DFT results

surface step SiF2N(CH3)2* → N(CH3)2* + SiF2* on silicon/titanium-terminated C54-TiSi2(131), cell axes a < b < c by rev-vdW-DF2 => stretched N-Si bond length in the TS geometry (bond breaking) 2.58 Å, magnitude of the imaginary frequency at the transition state in the rigid-slab approximation 86 1/cm, transition-state net Bader charge of the adsorbate -0.72 e, ΔZPE‡ (forward) -0.05 eV
reaction SiN(CH2CH(CH3)(O))(CH3)2* → dmap* + Si* on Ni(111), dmap: 1-dimethylamino-2-propoxide by rev-vdW-DF2 => stretched N-Si bond length in the TS geometry (bond breaking) 3.06 Å, magnitude of the imaginary frequency at the transition state in the rigid-slab approximation 88 1/cm, transition-state net Bader charge of the adsorbate 0.06 e, ΔZPE‡ (forward) -0.06 eV